Within HSE06, LaRh2Si2N (I4/mmm) (+3% biaxial strain in the (100) plane) is found to have a lowest optical phonon at the zone centre (negative if imaginary) of 97.30 cm⁻¹. ordered In0.8Ga0.2As0.4P0.6 (R3m) was studied in HISS, where its calculated band gap equals 1.10 eV.